Ce3S4 (I-43d): theory against experiment

Density: calculated: r2SCAN 5.57 g/cm³; PBE 5.82 g/cm³ | expt.: 5.67 g/cm³ (x-ray)
Cohesive energy: calculated: r2SCAN 5.79 eV/atom; PBE 5.66 eV/atom | expt.: 987.7 kcal/mol, or 6.1187 eV per atom
Formation energy: calculated: PBE -2.039 eV/atom; r2SCAN -2.404 eV/atom | expt.: -1652.7 kJ/mol, or -2.447 eV/atom (formation enthalpy, 298 K); -395 kcal/mol, or -2.45 eV/atom (formation enthalpy, 298 K); -1652.7 kJ/mol, or -2.447 eV/atom (formation enthalpy, cubic, 298 K); -1653.5 kJ/mol, or -2.4482 eV/atom (formation enthalpy, 298 K)